[hybrid DFT (HSE06)] Cu2OCl2 [Fddd]: calculated E_gap = 3.14 eV
[DFT (r2SCAN)] tungsten boride (WB₃) [P3̄m1]: elastic shear modulus = 250 GPa, Young's modulus of elasticity = 592 GPa
[HSE06 with spin-orbit coupling] SiTe [P2₁/c]: offset of the lowest direct bandgap above the fundamental bandgap (HSE06 hybrid functional with spin–orbit interaction) = 0.11 eV, decrease in the HSE06 bandgap on including SOC = 0.07 eV
[DFT (r2SCAN)] strontium platinum tin oxide (Sr₇PtSn₈O₂₄) [P4mm]: net spin moment = 0.00 Bohr magnetons per atom